Computed values

## LiTaO3 (Cmcm)
MACE-MPA-0 (machine-learned potential) results
bulk modulus K: 63 GPa
expt.: LiTaO3 (R3c): bulk modulus 124.6 GPa (single crystal, 298 K, constant E, Reuss value from measured single-crystal elastic constants)

## Ru2Co3Au3 (P4mm)
MACE-MPA-0 (machine-learned potential) results
bulk modulus K: 165 GPa